{"compound": "diamond cubic Si", "space_group": "Fd-3m, no. 227", "system": "In_{Si}–Fe_{i} center, charge +1, spin 2, about Cs symmetry, nucleus: Si with 3 Si at 2.34 to 2.38 Å, 1 Fe at 2.41 Å and 1 In at 2.65 Å, 2.41 Å from the atom with the most spin, mean of 2 alike", "method": "r²SCAN on HSE06 geometries", "remark": "the isotropic part lacks core polarization", "²⁹Si isotropic hyperfine coupling constant [MHz]": -5.07, "anisotropic HF interaction constant b for ²⁹Si (defined by A∥ = a + 2b) [MHz]": -3.38}